## ordered Hf0.5Zr0.5O2 in No. 7, W atom occupying a Hf lattice site next to a C atom occupying an O lattice site, polar orthorhombic phase, Hf and Zr in alternate (001) planes, charge -1, spin 1/2, on the O site with 1 Hf and 2 Zr at a mean 2.11 Å, about C1 symmetry, nucleus: Zr with 6 O at 2.05 to 2.25 Å and 1 C at 2.22 Å, 3.17 Å from the atom with the most spin
PBEsol on HSE06 geometries results
remark: hardly checked against measurements for such a metal; the isotropic part is numerically unsure by about 3 MHz; the isotropic part lacks core polarization
isotropic ⁹¹Zr hyperfine coupling a: 9.11 MHz